According to r2SCAN meta-GGA, the (311) Bi<sub>8</sub>Ba<sub>21</sub>Br<sub>18</sub> surface (space group Fm-3m) (remark: may be polar) has a surface energy of 0.34 J m-2. According to r2SCAN meta-GGA, the (001) NaAgNO<sub>3</sub>F surface (space group P2<sub>1</sub>2<sub>1</sub>2<sub>1</sub>) has a surface energy of 0.21 J m-2.